DFT results

GeB2Se5 in C2 was studied in r2SCAN+rVV10, where its volume equals 20.1 Å³ per atom.
Within r²SCAN, Zn2MnHf in I4/mmm is found to have a net moment of 0.00 μB per atom.